Calculated properties

(010)-oriented orthorhombic Sn₄Rh₅Ba₂ surface (space group Fmmm) by RPBE → RPBE E_ads(N₂, molecular) -1.17 eV
(101)-oriented orthorhombic NiTaSi surface (space group Pnma) by RPBE → RPBE E_ads(N₂, molecular) -0.68 eV
(011)-oriented orthorhombic Fe₃B surface by RPBE → RPBE E_ads(N₂, molecular) -0.50 eV
Sc4P3Se (space group Cmmm), (010) surface by RPBE → RPBE E_ads(N₂, molecular) -0.07 eV
NbRh (space group P4/mmm), (101) surface by RPBE → RPBE E_ads(N₂, molecular) -0.67 eV
(010)-oriented orthorhombic FeMnB₃ surface (space group Cmcm) by RPBE → RPBE E_ads(N₂, molecular) -0.20 eV
CrB-type YGe (space group Cmcm), (010) surface by RPBE → RPBE E_ads(N₂, molecular) -0.44 eV
(0001)-oriented alpha-PbMgNa₂ surface by RPBE → RPBE E_ads(N₂, molecular) -0.07 eV